## hexagonal SrHfCu4Al2 (P-6m2)
DFT (r2SCAN) results
density of states at the Fermi energy: 0.37 per eV per atom